* ordered In$_{0.5}$Ga$_{0.5}$S(100) in Pmn2$_1$, no. 31, film thickness 5.7 Å: HSE06@PBE calculated smallest direct gap 1.661 eV
* TaVO$_5$(010) in P2$_1$/m, no. 11, film thickness 5.6 Å: GGA-PBE (remark: doubtful: the cells may differ in a second way, such as a distortion that only some of them made, so their differences needn't come from the stated change) surface energy 0.4 J/m2
* AlNb$_2$ in P6$_3$/mmc, no. 194, neutral antisite aluminum on the niobium sublattice (11-fold site), 36-atom host supercell, Nb-rich regime: PET-OMat-S (machine-learned potential) formation energy 0.7 eV
* AlN (aluminium nitride) in F$\bar{4}$3m, no. 216, substitutional indium impurity at the aluminum site, 1-in-27 replacement: PBE+D3 substitution energy 3.6 eV
* Li$_2$BiNbO$_6$(11$\bar{2}$0) in R$\bar{3}$, no. 148, film thickness 5.1 Å: vdW-DF-cx (remark: doubtful: it includes the strain energy of another functional's geometry) surface energy 1.0 J/m2
* rhombohedral elemental bismuth(0001), film thickness 11.5 Å: GGA-PBE work function 4.0 eV; vs measured: Bi (R-3m): work function = 4.22 eV (relatively uncertain, photoemission)
* Hf$_2$Au(001) in I4/mmm, no. 139, film thickness 17.6 Å: GGA-PBE mean distance to the nearest neighbour 2.963 Å, distance between the film's outermost nuclei 15.35 Å, shortest distance between two atoms 2.949 Å
* orthorhombic zinc silicon nitride(100), film thickness 10.5 Å: AM05 ionization energy 5.5 eV
* HfTiZr$_2$O$_8$ in I$\bar{4}$2m, no. 121: r²SCAN calculated widest gap near the Fermi level 3.910 eV, calculated gap between filled and empty levels 3.910 eV
* ordered Sn$_{0.25}$Si$_{0.75}$ in P3m1, no. 156, substitutional phosphorus impurity at the tin site, 1-in-9 replacement: PET-OMat-S (machine-learned potential) substitution energy -0.4 eV
* MgZnH$_3$F in Cm, no. 8: PET-MAD-S 1.6 (machine-learned potential) (remark: doubtful: the cell and its end members may not have kept one structure) energy of mixing from MgZnF4 and MgZnH4 in the P-421m structure 16.30 meV/atom
* NbSiC$_2$ in P6$_3$mc, no. 186: DFT-LDA lattice constant a 3.181 Å, lattice constant c 10.90 Å, density 5.041 g/cm³, mean distance to the nearest neighbour 1.940 Å, shortest distance between two atoms 1.902 Å
* CoNiAs$_2$(001) in Pnnm, no. 58, film thickness 3.6 Å: GGA-PBEsol density of states within about 0.4 eV of the Fermi level 0.613 states/eV per atom
* alpha-quartz GeO2 in P3221, neutral O vacancy, 27-atom cell, Ge-rich: PBE+D3 (remark: doubtful: it includes the strain energy of another functional's geometry) formation energy 0.3 eV
* ordered Si$_{0.5}$Sn$_{0.125}$Ge$_{0.375}$ in P$\bar{4}$3m, no. 215: GGA-PBEsol volume 23 Å³/atom
* As2Se3 in C2/m: PBE+D3(BJ) hole mass (harmonic mean over directions) 0.242 m_e
* Mo$_3$S$_4$Se$_2$, substitutional chlorine impurity at the sulfur site (site 3 of 4) in a sheet, 1-in-12 replacement: PBE0@PBE calculated gap between filled and empty levels 1.525 eV, net spin moment of the cell 1 μB, largest spin moment on one atom 0.568 μB
* ordered Sb$_2$S$_{1.5}$Te$_{1.5}$ in P1, no. 1: PBE+D3(BJ) hole mass (harmonic mean over directions) 0.215 m_e
* ordered Sc$_{0.5}$In$_{0.5}$N(110) in P4/mmm, no. 123, film thickness 4.6 Å: r²SCAN ionization energy 3.9 eV
* CdH2O2, sheet: HSE06+D3(BJ) ionization energy 5.6 eV
* Bi2O3 in P-421c, (001) surface, 11.1 Å film: r2SCAN+rVV10 electron affinity 4.7 eV
* Li$_7$Sn$_2$ in Cmmm, no. 65: GGA-PBEsol density of states within about 0.4 eV of the Fermi level 0.164 states/eV per atom
* Cu$_3$Sn(0001) in P6$_3$/mmc, no. 194, film thickness 6.4 Å: GGA-PBE (remark: doubtful) density of states within about 0.2 eV of the Fermi level 0.415 states/eV per atom
* Al3Ga3As4Sb2 in Cm: PBE0 (remark: doubtful: it includes the strain energy of another functional's geometry) energy of mixing from Ga3As2Sb and Al3As2Sb in the Imm2 structure 1.895 meV/atom